Simulation summary

Q: What does r2SCAN + a Boltzmann size-effect model give for Ru2Al3 (I4/mmm) ((001) top surface, current along [100], single crystal with fully diffuse surfaces) (remark: not checked against measurements; its bulk resistivity comes from a calculation that missed its lab check)?
A: The thin-film resistivity at 295 K and 5 nm thickness is 11.2 μΩ·cm, the thin-film resistivity at 295 K and 10 nm thickness is 8.80 μΩ·cm and the thin-film resistivity at 295 K and 20 nm thickness is 7.50 μΩ·cm.

Task: estimate the PBEsol ΔSCF on r2SCAN+rVV10 geometries result for a surface Al atom (bonded to 4 O, and to Cl of the adsorbate; 1.0 Å below the adsorbate-free surface's top heavy atom) beside reacted HfCl4 (split into Cl3Hf (on Al and O) and Cl (on Al)) on bare amorphous Al2O3 (coverage 0.90 per nm²) (remark: its lab check passed, but had no case like this; one small patch, and a learned potential made the glass; its calibration, in a metal, may not carry over; other products may be lower).
Answer: BE(Al 2p3/2) relative to E_vac of the surface prior to adsorption (single-line experimental calibration) 80.10 eV